HSE06 predicts that Se-site F in cubic MgZn$_{7}$Se$_{8}$ in F-43m, #216 (ordered alloy, 16e site, 3 Zn + 1 Mg neighbours at a mean 2.47 Å, pure elements as reservoirs) (remark: not checked against measurements) has a formation energy with the Fermi level at midgap of -1.85 eV, a thermodynamically stable charge state at E$_{F}$ = E$_{VBM}$ + E$_{g}$/2 of 1 e, a defect formation energy ΔH$_{D}$,q (q = +1, E$_{F}$ = E$_{V}$) of -3.10 eV and a defect formation energy ΔH$_{D}$,q (q = -1, E$_{F}$ = E$_{V}$) of 1.26 eV.
HSE06 gives Al-site Be in monoclinic Al$_{7}$BN$_{8}$ in Cm, #8 (ordered alloy, Wyckoff position 4b coordinated by 4 N atoms at 1.90 Å on average, using elemental reservoirs) (remark: not checked against measurements) a formation energy with the Fermi level at midgap of 1.66 eV, a thermodynamically stable charge state at E$_{F}$ = E$_{VBM}$ + E$_{g}$/2 of -1 e, a defect formation energy ΔH$_{D}$,q (q = +2, E$_{F}$ = E$_{V}$) of -0.17 eV, a defect formation energy ΔH$_{D}$,q (q = +1, E$_{F}$ = E$_{V}$) of 0.56 eV and a defect formation energy ΔH$_{D}$,q (q = -1, E$_{F}$ = E$_{V}$) of 4.18 eV.
rev-vdW-DF2 with HSE06 band edges gives Li-site Rh in ferroelectric LiNbO$_{3}$ (atoms exchanged with reservoirs of the pure elements) (remark: not checked against measurements) a formation energy with the Fermi level at midgap of 2.85 eV and a thermodynamically stable charge state at E$_{F}$ = E$_{VBM}$ + E$_{g}$/2 of 2 e.
HSE06 gives As on P's site in GaAl3P4 in P-43m (an ordered alloy, with the pure elements as reservoirs) (remark: not checked against measurements) a formation energy with the Fermi level at midgap of 0.26 eV, a thermodynamically stable charge state at E$_{F}$ = E$_{VBM}$ + E$_{g}$/2 of 0.00 e and a defect formation energy ΔH$_{D}$,q (q = 0, E$_{F}$ = E$_{V}$) of 0.26 eV.